Simulation summary

At the GGA-PBEsol level, K4PbI6 (Pbam) (uniaxial strain ε = +1% along [001]) shows a unit-cell parameter a of 9.882 Å, a lattice parameter b of 19.92 Å, a c-axis length of 4.555 Å, a density of 4.167 g cm⁻³, an average nearest-neighbor distance of 3.351 Å and a smallest first-neighbour distance of lead of 3.216 Å. At the GGA-PBEsol level, ZrWO5 (I4mm) (at a pressure of 5 GPa) shows a unit-cell parameter a of 5.278 Å, a c-axis length of 9.422 Å, a density of 4.492 g cm⁻³, an average nearest-neighbor distance of 1.852 Å, a smallest first-neighbour distance of oxygen of 1.795 Å and a maximum first-shell bond length around oxygen of 1.999 Å. At the GGA-PBE level, ordered Ge0.375Si0.625 (R3m) shows a unit-cell parameter a of 3.937 Å, a c-axis length of 38.55 Å, a density of 3.449 g cm⁻³ and an average nearest-neighbor distance of 2.387 Å. At the GGA-PBE level, SrAl2ZrO6 (Imm2) ((001) in-plane biaxial strain of +1.6%) shows a unit-cell parameter a of 5.451 Å, a lattice parameter b of 7.638 Å, a c-axis length of 5.224 Å, a density of 5.021 g cm⁻³, an average nearest-neighbor distance of 1.982 Å and a smallest first-neighbour distance of aluminum of 1.863 Å. According to GGA-PBE, ScGaO3 (Pnma) (uniaxial strain ε = +0.75% along [001]) has a unit-cell parameter a of 5.365 Å, a lattice parameter b of 7.597 Å, a c-axis length of 5.093 Å, a density of 5.205 g cm⁻³, an average nearest-neighbor distance of 2.007 Å and a smallest first-neighbour distance of gallium of 1.968 Å. At the rVV10 level, ordered Sn0.5Ge0.5Se (Pmc21) shows a unit-cell parameter a of 4.081 Å, a lattice parameter b of 4.577 Å, a c-axis length of 11.53 Å, a density of 5.384 g cm⁻³, an average nearest-neighbor distance of 2.663 Å and a smallest first-neighbour distance of selenium of 2.586 Å. According to GGA-PBEsol, In2GaP3 (I-4m2) (-3% biaxial strain in the (001) plane) has a unit-cell parameter a of 3.924 Å, a c-axis length of 17.78 Å, a density of 4.757 g cm⁻³, an average nearest-neighbor distance of 2.435 Å, a smallest first-neighbour distance of indium of 2.503 Å and a maximum first-shell bond length around indium of 2.512 Å. At the r2SCAN meta-GGA level, Ta3TiSi8 (C222) shows a unit-cell parameter a of 8.382 Å, a lattice parameter b of 8.619 Å, a c-axis length of 4.774 Å, a density of 7.852 g cm⁻³, an average nearest-neighbor distance of 2.533 Å and a smallest first-neighbour distance of silicon of 2.496 Å. According to GGA-PBE, wurtzite InAs (P63mc) (-3% biaxial strain in the (0001) plane) has a unit-cell parameter a of 4.238 Å, a c-axis length of 7.292 Å, a density of 5.556 g cm⁻³, an average nearest-neighbor distance of 2.632 Å, a smallest first-neighbour distance of indium of 2.632 Å and a maximum first-shell bond length around indium of 2.675 Å. Measurements on unstrained InAs (cubic, F-43m) find a density of 5.667 g/cm³ (300 K). Measurements on unstrained InAs (wurtzite, P63mc) find a = 4.274 Å. According to GGA-PBE, TaV6Sn6 (P6/mmm) has a unit-cell parameter a of 5.413 Å and a c-axis length of 9.269 Å. According to GGA-PBE, HfWVC3 (P-3m1) (at a pressure of 15 GPa) has a unit-cell parameter a of 3.060 Å, a c-axis length of 15.01 Å, a density of 12.26 g cm⁻³, an average nearest-neighbor distance of 2.143 Å, a smallest first-neighbour distance of carbon of 2.082 Å and a maximum first-shell bond length around carbon of 2.241 Å. According to GGA-PBEsol, gamma′-NbCo3 (at a pressure of 7.5 GPa) has a unit-cell parameter a of 3.558 Å, a density of 9.939 g cm⁻³, an average nearest-neighbor distance of 2.516 Å and a mean bond length between the Co site and its 12 nearest neighbours of 2.516 Å.